First-principles data

Rb2SrSnPbSe4 (space group Cm, #8) was studied in LDA, where its average electron effective mass equals 0.30 m_e.

Al5P2As3 (space group C2) was studied in PBEsol (remark: doubtful), where its average electron effective mass equals 0.31 m_e.